At the r2SCAN level, GeP4SnZn2 (#82) shows a bulk-to-shear modulus ratio of 1.62, a compressional wave velocity of 5.73 km s⁻¹, a speed of sound (transverse waves) of 3.34 km s⁻¹, a Debye velocity of 3.70 km s⁻¹, a Debye temperature θ_D of 398 K and a minimum phonon thermal conductivity of 0.90 W/m-K.

At the r2SCAN+U level, BaFe2LaO6 (#123) (remark: metallic, and in good metals electrons carry most of the heat) shows a bulk-to-shear modulus ratio of 1.81, a compressional wave velocity of 6.75 km s⁻¹, a speed of sound (transverse waves) of 3.81 km s⁻¹, a Debye velocity of 4.24 km s⁻¹, a Debye temperature θ_D of 548 K and a minimum phonon thermal conductivity of 1.5 W/m-K.

According to r2SCAN+rVV10, monoclinic AsSi has a bulk-to-shear modulus ratio of 1.43, a compressional wave velocity of 4.13 km s⁻¹, a speed of sound (transverse waves) of 2.49 km s⁻¹, a Debye velocity of 2.75 km s⁻¹, a Debye temperature θ_D of 288 K and a minimum phonon thermal conductivity of 0.63 W/m-K.

According to r2SCAN, Ga5La3O14Si (#143) has a bulk-to-shear modulus ratio of 2.09, a compressional wave velocity of 5.22 km s⁻¹, a speed of sound (transverse waves) of 2.82 km s⁻¹, a Debye velocity of 3.15 km s⁻¹, a Debye temperature θ_D of 401 K and a minimum phonon thermal conductivity of 1.1 W/m-K.

According to r2SCAN, Zn(HSO4)2 (P21/c) has a bulk-to-shear modulus ratio of 1.79, a compressional wave velocity of 4.83 km s⁻¹, a speed of sound (transverse waves) of 2.73 km s⁻¹, a Debye velocity of 3.04 km s⁻¹, a Debye temperature θ_D of 405 K and a minimum phonon thermal conductivity of 1.1 W/m-K.

According to r2SCAN, Ir3Ru3V2 (#187) (remark: metallic, and in good metals electrons carry most of the heat) has a bulk-to-shear modulus ratio of 1.87, a compressional wave velocity of 6.09 km s⁻¹, a speed of sound (transverse waves) of 3.40 km s⁻¹, a Debye velocity of 3.79 km s⁻¹, a Debye temperature θ_D of 472 K and a minimum phonon thermal conductivity of 1.3 W/m-K.

According to r2SCAN+rVV10, C5H11N2O5P (#2) has a bulk-to-shear modulus ratio of 3.03, a compressional wave velocity of 4.36 km s⁻¹, a speed of sound (transverse waves) of 2.09 km s⁻¹, a Debye velocity of 2.35 km s⁻¹, a Debye temperature θ_D of 337 K and a minimum phonon thermal conductivity of 1.1 W/m-K.

At the r2SCAN level, Ge3NiY2 (#191) (remark: metallic, and in good metals electrons carry most of the heat) shows a bulk-to-shear modulus ratio of 1.51, a compressional wave velocity of 5.37 km s⁻¹, a speed of sound (transverse waves) of 3.19 km s⁻¹, a Debye velocity of 3.53 km s⁻¹, a Debye temperature θ_D of 390 K and a minimum phonon thermal conductivity of 0.90 W/m-K.

According to r2SCAN, Hf4MnRu5 (#123) (remark: metallic, and in good metals electrons carry most of the heat) has a bulk-to-shear modulus ratio of 1.96, a compressional wave velocity of 5.10 km s⁻¹, a speed of sound (transverse waves) of 2.81 km s⁻¹, a Debye velocity of 3.13 km s⁻¹, a Debye temperature θ_D of 368 K and a minimum phonon thermal conductivity of 0.93 W/m-K.

At the r2SCAN level, GaInRh2 (#123) (remark: metallic, and in good metals electrons carry most of the heat) shows a bulk-to-shear modulus ratio of 2.51, a compressional wave velocity of 5.16 km s⁻¹, a speed of sound (transverse waves) of 2.63 km s⁻¹, a Debye velocity of 2.95 km s⁻¹, a Debye temperature θ_D of 356 K and a minimum phonon thermal conductivity of 0.95 W/m-K.

According to r2SCAN+U, CaFe3O(PO4)3 (P21/m) has a bulk-to-shear modulus ratio of 2.10, a compressional wave velocity of 6.90 km s⁻¹, a speed of sound (transverse waves) of 3.73 km s⁻¹, a Debye velocity of 4.16 km s⁻¹, a Debye temperature θ_D of 541 K and a minimum phonon thermal conductivity of 1.5 W/m-K.

According to r2SCAN, AsMn3Ni3P2 (#189) (remark: metallic, and in good metals electrons carry most of the heat) has a bulk-to-shear modulus ratio of 2.01, a compressional wave velocity of 5.56 km s⁻¹, a speed of sound (transverse waves) of 3.04 km s⁻¹, a Debye velocity of 3.39 km s⁻¹, a Debye temperature θ_D of 434 K and a minimum phonon thermal conductivity of 1.2 W/m-K.

At the r2SCAN level, B2Rh5ScY2 (#127) (remark: metallic, and in good metals electrons carry most of the heat) shows a bulk-to-shear modulus ratio of 2.08, a compressional wave velocity of 5.72 km s⁻¹, a speed of sound (transverse waves) of 3.10 km s⁻¹, a Debye velocity of 3.45 km s⁻¹, a Debye temperature θ_D of 418 K and a minimum phonon thermal conductivity of 1.1 W/m-K.

According to r2SCAN, HfIr5Sc4 (#123) (remark: metallic, and in good metals electrons carry most of the heat) has a bulk-to-shear modulus ratio of 2.25, a compressional wave velocity of 4.71 km s⁻¹, a speed of sound (transverse waves) of 2.49 km s⁻¹, a Debye velocity of 2.78 km s⁻¹, a Debye temperature θ_D of 324 K and a minimum phonon thermal conductivity of 0.82 W/m-K.

According to r2SCAN, AgHfPd (#63) (remark: metallic, and in good metals electrons carry most of the heat) has a bulk-to-shear modulus ratio of 2.62, a compressional wave velocity of 4.33 km s⁻¹, a speed of sound (transverse waves) of 2.18 km s⁻¹, a Debye velocity of 2.44 km s⁻¹, a Debye temperature θ_D of 280 K and a minimum phonon thermal conductivity of 0.72 W/m-K.

At the r2SCAN level, Ca2MgIn2 (C2/m) (remark: metallic, and in good metals electrons carry most of the heat) shows a bulk-to-shear modulus ratio of 1.98, a compressional wave velocity of 3.97 km s⁻¹, a speed of sound (transverse waves) of 2.18 km s⁻¹, a Debye velocity of 2.43 km s⁻¹, a Debye temperature θ_D of 235 K and a minimum phonon thermal conductivity of 0.49 W/m-K.